DFT results

According to r2SCAN+rVV10//rev-vdW-DF2, the sublimation of 2 ZrCl₄(s) to Zr₂Cl₈(g) (chain-type crystal, SG P2/c, 2 f.u./primitive cell) (remark: the same calculation in rev-vdW-DF2 missed its lab check on differences between like compounds) has a ΔE_sub (static, no vibrations) of 175.9 kJ mol⁻¹ and a ΔH_subl at T = 298 K of 171.1 kJ mol⁻¹. According to r2SCAN-D4//rev-vdW-DF2, solid Sn(C12H26N2) (C12H26N2 has SMILES CC([N-]C(C)(C)C)C(C)[N-]C(C)(C)C) (P21/c phase, molecular solid, 8 formula units in each primitive cell) (remark: the same calculation in rev-vdW-DF2 missed its lab check on differences between like compounds) has a ΔE_sub (static, no vibrations) of 91.2 kJ mol⁻¹, a sublimation enthalpy at 298 K from the static energy with a −2RT correction of 86.3 kJ mol⁻¹ and a D4 dispersion contribution to the static sublimation energy of 63.9 kJ mol⁻¹. At the rev-vdW-DF2 level, solid Y(diglyme)(hfac)3 (molecular crystal, space group Pna21, 4 formula units per primitive cell, hypothetical packing copied from the Tb analogue) (remark: this method missed its lab check on differences between like compounds; this functional's sublimation energies depend on the pseudopotentials) shows a ΔE_sub (static, no vibrations) of 146.6 kJ mol⁻¹, a sublimation enthalpy at 298 K from the static energy with a −2RT correction of 141.6 kJ mol⁻¹, an E(unrelaxed isolated molecule) − E(crystal per molecule) of 156.8 kJ mol⁻¹ and an energy of the gas-phase optimised molecule relative to the isolated molecule in its crystal conformation of -10.2 kJ mol⁻¹. At the rev-vdW-DF2 level, the sublimation of 1/2 mol of solid Nb₂I₁₀ to give 1 mol of gaseous NbI₅ (molecular solid, space group: P1̄, formula units per primitive cell: 1) (remark: this method missed its lab check on differences between like compounds; this functional's sublimation energies depend on the pseudopotentials) shows a ΔE_sub (static, no vibrations) of 146.0 kJ mol⁻¹ and a ΔH_subl at T = 298 K of 141.2 kJ mol⁻¹. According to PBE0-D4//rev-vdW-DF2, solid Sn(dmae)2 (molecular crystal, space group Aea2, 2 formula units per primitive cell) (remark: the same calculation in rev-vdW-DF2 missed its lab check on differences between like compounds) has a ΔE_sub (static, no vibrations) of 87.6 kJ mol⁻¹, a ΔH_subl at T = 298 K of 83.0 kJ mol⁻¹ and a D4 dispersion contribution to the static sublimation energy of 86.3 kJ mol⁻¹. At the r2SCAN-D4//rev-vdW-DF2 level, solid Mo(C4H6F3O)4O (C4H6F3O has SMILES CC(C)([O-])C(F)(F)F) (molecular crystal, space group P-1, hypothetical packing copied from the W analogue) (remark: the same calculation in rev-vdW-DF2 missed its lab check on differences between like compounds) shows a ΔE_sub (static, no vibrations) of 113.0 kJ mol⁻¹, a ΔH_subl at T = 298 K of 108.7 kJ mol⁻¹ and a D4 dispersion contribution to the static sublimation energy of 73.5 kJ mol⁻¹. According to r2SCAN+rVV10//rev-vdW-DF2, solid Mo(C4H6)3 (C4H6 has SMILES C=CC=C) (molecular crystal, space group P63/m, 2 formula units per primitive cell, an ordered model of a disordered crystal) (remark: the same calculation in rev-vdW-DF2 missed its lab check on differences between like compounds) has a ΔE_sub (static, no vibrations) of 100.1 kJ mol⁻¹ and a ΔH_subl at T = 298 K of 95.3 kJ mol⁻¹. At the r2SCAN+rVV10//rev-vdW-DF2 level, solid Ti(C6H6NO)2(OiPr)2 (C6H6NO has SMILES [O-]Cc1ccccn1) (P21/c phase, molecular solid, 4 formula units in each primitive cell) (remark: the same calculation in rev-vdW-DF2 missed its lab check on differences between like compounds) shows a ΔE_sub (static, no vibrations) of 164.3 kJ mol⁻¹ and a sublimation enthalpy at 298 K from the static energy with a −2RT correction of 159.4 kJ mol⁻¹. At the r2SCAN+rVV10//rev-vdW-DF2 level, solid Rh(C5H7O3)3 (C5H7O3 has SMILES COC(=O)C=C(C)[O-]) (molecular crystal, space group P1̄, Z = 2 in the primitive cell, hypothetical structure based on the Al analogue) (remark: the same calculation in rev-vdW-DF2 missed its lab check on differences between like compounds) shows a ΔE_sub (static, no vibrations) of 148.4 kJ mol⁻¹ and a sublimation enthalpy at 298 K from the static energy with a −2RT correction of 143.4 kJ mol⁻¹. According to r2SCAN+rVV10//rev-vdW-DF2, the sublimation In2(C7H13N2)2(Me)4(s) → In2(C7H13N2)2(Me)4(g) (C7H13N2 has SMILES CC(C)[N-]C1=NCCC1) (molecular crystal, space group P21/c, Z = 2 in the primitive cell, hypothetical structure based on the Al analogue) (remark: the same calculation in rev-vdW-DF2 missed its lab check on differences between like compounds; the real compound may be bridged, and far less volatile) has a ΔE_sub (static, no vibrations) of 146.6 kJ mol⁻¹ and a sublimation enthalpy at 298 K from the static energy with a −2RT correction of 141.7 kJ mol⁻¹. At the r2SCAN-D4//rev-vdW-DF2 level, solid Ru(C4H6)(CO)3 (C4H6 has SMILES C=CC=C) (molecular crystal, space group Pnma, 4 formula units per primitive cell, hypothetical packing copied from the Fe analogue) (remark: the same calculation in rev-vdW-DF2 missed its lab check on differences between like compounds) shows a ΔE_sub (static, no vibrations) of 69.0 kJ mol⁻¹, a ΔH_subl at T = 298 K of 63.6 kJ mol⁻¹ and a D4 dispersion contribution to the static sublimation energy of 39.9 kJ mol⁻¹. At the PBE0-D4//rev-vdW-DF2 level, the sublimation 1/2 Y2(C5H4Me)4(OiPr)2(s) → YC15H21O(g) (P21/c phase, molecular solid, 2 formula units in each primitive cell) (remark: the same calculation in rev-vdW-DF2 missed its lab check on differences between like compounds) shows a ΔE_sub (static, no vibrations) of 184.6 kJ mol⁻¹ and a sublimation enthalpy at 298 K from the static energy with a −2RT correction of 179.7 kJ mol⁻¹. At the r2SCAN-D4//rev-vdW-DF2 level, ZnCl₂ sublimation (layered form in space group P42/nmc, primitive cell containing 2 formula units) (remark: the same calculation in rev-vdW-DF2 missed its lab check on differences between like compounds) shows a ΔE_sub (static, no vibrations) of 149.3 kJ mol⁻¹, a ΔH_subl at T = 298 K of 145.9 kJ mol⁻¹ and a D4 dispersion contribution to the static sublimation energy of 21.9 kJ mol⁻¹. According to r2SCAN-D4//rev-vdW-DF2, solid Zr(C12H17)(C7H7) (C12H17 has SMILES C=C[CH-]C1=CCC2CC1C2(C)C, C7H7 has SMILES C1=CC=C[CH-]C=C1) (molecular crystal, space group P212121, 4 formula units per primitive cell, an ordered model of a disordered crystal) (remark: the same calculation in rev-vdW-DF2 missed its lab check on differences between like compounds) has a ΔE_sub (static, no vibrations) of 107.9 kJ mol⁻¹, a sublimation enthalpy at 298 K from the static energy with a −2RT correction of 102.9 kJ mol⁻¹ and a D4 dispersion contribution to the static sublimation energy of 71.0 kJ mol⁻¹. According to PBE0-D4//rev-vdW-DF2, the sublimation Ga2(C8H15N2)2(Me)4(s) → Ga2(C8H15N2)2(Me)4(g) (C8H15N2 has SMILES CC(C)(C)N=C1CCC[N-]1) (molecular crystal, space group P21/c, Z = 4 in the primitive cell, hypothetical structure based on the Al analogue) (remark: the same calculation in rev-vdW-DF2 missed its lab check on differences between like compounds) has a ΔE_sub (static, no vibrations) of 124.9 kJ mol⁻¹, a sublimation enthalpy at 298 K from the static energy with a −2RT correction of 119.9 kJ mol⁻¹ and a D4 dispersion contribution to the static sublimation energy of 144.7 kJ mol⁻¹. According to rev-vdW-DF2, solid Sr(C5Me5)2(C4H10O) (C4H10O has SMILES CCOCC) (molecular crystal, space group P212121, 4 formula units per primitive cell, an ordered model of a disordered crystal) (remark: this method missed its lab check on differences between like compounds; this functional's sublimation energies depend on the pseudopotentials) has a ΔE_sub (static, no vibrations) of 147.9 kJ mol⁻¹, a sublimation enthalpy at 298 K from the static energy with a −2RT correction of 143.0 kJ mol⁻¹, an E(unrelaxed isolated molecule) − E(crystal per molecule) of 156.5 kJ mol⁻¹ and an energy of the gas-phase optimised molecule relative to the isolated molecule in its crystal conformation of -8.6 kJ mol⁻¹.